- uncovered (111) face of iridium, surface Ir atom (bonded to H and 9 Ir, and to N of the adsorbate; 0.1 Å above the adsorbate-free surface's top heavy atom) beside the adsorbed product of the step NMe2* → MeN=CH2* + H* (earlier: NMe2 is adsorbed alone), coverage 0.98 per nm²: r2SCAN on r2SCAN+rVV10 geometries (remark: the product may have lower forms) Bader charge of Ir (ground state) 0.17 e, Bader charge of Ir (with the core hole, counting its charge) 0.01 e